Computed values

According to BEEF-vdW, BaGeNi(101) surface (space group P4/nmm, No. 129) (11.3 Å film) (remark: doubtful: it includes the strain energy of another functional's geometry) has a surface energy σ of 0.6 J m-2.
According to PET-MAD-S 1.6+D3(BJ) (machine-learned potential), Ca5S6Sr(010) surface (space group C2/m, No. 12) (18.1 Å film) has a surface energy σ of 1.2 J m-2.
According to optB86b-vdW, Al5Co2Rh2Ru(010) surface (space group Cm, No. 8) (8.2 Å film) (remark: doubtful: it includes the strain energy of another functional's geometry) has a surface energy σ of 2.5 J m-2.
At the HSE06 level, Al3NbTi2(010) surface (space group Cmmm, No. 65) (11.9 Å film) (remark: doubtful: it includes the strain energy of another functional's geometry) shows a surface energy σ of 1.8 J m-2.
At the r²SCAN level, AlFe2Ti3(101) surface (space group P4/mmm, No. 123) (11.1 Å film) shows a surface energy σ of 2.4 J m-2.
At the HISS level, AlGaPd(100) surface (space group I4mm, No. 107) (8.3 Å film) (remark: doubtful: it includes the strain energy of another functional's geometry) shows a surface energy σ of 1.1 J m-2.
At the BEEF-vdW level, CuIn(10-10) surface (space group P6/mmm, No. 191) (15.3 Å film) (remark: doubtful: it includes the strain energy of another functional's geometry) shows a surface energy σ of 0.7 J m-2.
At the r²SCAN level, BiNiSe(001) surface (space group P213, No. 198) (9.2 Å film) shows a surface energy σ of 0.5 J m-2.
At the r2SCAN+rVV10 level, the (010) surface of Y2CrMoCSi2 (space group Cm) (9.3 Å film) (remark: doubtful: it includes the strain energy of another functional's geometry) shows a surface energy σ of 2.4 J m-2.
According to HSE06, the (10-11) surface of HfTi6Sn4 (space group R-3m) (14.3 Å film) (remark: doubtful: it includes the strain energy of another functional's geometry) has a surface energy σ of 1.8 J m-2.
At the PBEsol level, MnP-type RhSb(001) surface (6.3 Å film) shows a surface energy σ of 1.1 J m-2.
According to PBEsol, AlBN2(100) surface (space group P-4m2, No. 115) (9.8 Å film) has a surface energy σ of 2.0 J m-2.
At the LDA level, the (11-20) surface of Cd3ZnSTe3 (space group R3m) (11.0 Å film) (remark: doubtful: it includes the strain energy of another functional's geometry) shows a surface energy σ of 0.4 J m-2.
According to PBEsol, IrSrTa(100) surface (space group P4/nmm, No. 129) (4.5 Å film) has a surface energy σ of 1.4 J m-2.
According to MACE-MPA-0 (machine-learned potential), Al2IrRh(110) surface (space group Fm-3m, No. 225) (8.4 Å film) has a surface energy σ of 1.9 J m-2.
According to PBEsol+D3(BJ), the (11-20) surface of SrSbAsO6 (space group P312) (5.1 Å film) (remark: doubtful: it includes the strain energy of another functional's geometry) has a surface energy σ of 1.2 J m-2.
According to r²SCAN, I6KMnSb(11-20) surface (space group P312, No. 149) (15.1 Å film) has a surface energy σ of 0.1 J m-2.
At the HISS level, Ge2IrTi2(001) surface (space group C2/m, No. 12) (8.4 Å film) (remark: doubtful: it includes the strain energy of another functional's geometry) shows a surface energy σ of 1.5 J m-2.
According to r²SCAN, Ge2Mg3(100) surface (space group P43212, No. 96) (8.0 Å film) has a surface energy σ of 0.6 J m-2.
At the PBEsol level, BrI4Na5(110) surface (space group I4/mmm, No. 139) (12.7 Å film) shows a surface energy σ of 0.1 J m-2.
At the WC level, L12 Ag3In(311) surface (5.0 Å film) (remark: doubtful: it includes the strain energy of another functional's geometry) shows a surface energy σ of 1.1 J m-2.
At the r²SCAN level, the (110) surface of In2PSb (space group I-42d) (6.6 Å film) shows a surface energy σ of 0.6 J m-2.
According to LDA, SbSc4Te3(100) surface (space group I4/mmm, No. 139) (5.8 Å film) (remark: doubtful: it includes the strain energy of another functional's geometry) has a surface energy σ of 0.5 J m-2.
According to HSE06, Ni2SnZr(10-10) surface (space group P63/mmc, No. 194) (11.0 Å film) (remark: doubtful: it includes the strain energy of another functional's geometry) has a surface energy σ of 2.2 J m-2.